First-principles data

Q: What does RPBE give for CeNi2Zn3 (10-10) [P6/mmm]?
A: The adsorption energy of N by RPBE is -1.14 eV.

Task: estimate the RPBE result for Ga8Al7Ge2SiAs14 (100) [Fmm2].
Answer: adsorption energy of N by RPBE 0.24 eV

Task: estimate the RPBE result for the (110) surface of Ca2Th2C5 [Pbam].
Answer: adsorption energy of N by RPBE -1.44 eV

Q: What does RPBE give for Sm2Tc3Ga (0001) [P6_3/mmc]?
A: The adsorption energy of N by RPBE is -1.14 eV, the adsorption energy of O by RPBE is -0.94 eV and the adsorption energy of N less that of O by RPBE is -0.20 eV.

Task: estimate the RPBE result for potassium hexaboride (111) [Pm-3m].
Answer: adsorption energy of N by RPBE -0.83 eV

Task: estimate the RPBE result for ZrCoNiGaAl4 (001) [I4mm] (slab: large).
Answer: adsorption energy of N by RPBE -1.41 eV

Q: What does RPBE give for TaWB2 [C2/m]?
A: The adsorption energy of N by RPBE is -1.02 eV.

Task: estimate the RPBE result for Mo5As4 (110) [I4/m] (slab: large).
Answer: adsorption energy of N by RPBE 0.41 eV, adsorption energy of O by RPBE -0.23 eV and adsorption energy of N less that of O by RPBE 0.64 eV